First-principles data

crystal & case & method & remark & H2O coverage [H2O per nm²] \\
\hline
(-201) surface of β (C2/m) Ga2O3 & Δμ(H2O) of -1.0 eV w.r.t. an isolated water molecule at 0 K, minimum-energy termination located & r2SCAN+rVV10 & not checked against measurements & 8.9 \\